r2SCAN+D3(BJ) run on NbW2MoS8 [Pm], sheet, 2 layers finished: electron work function = 6.0 eV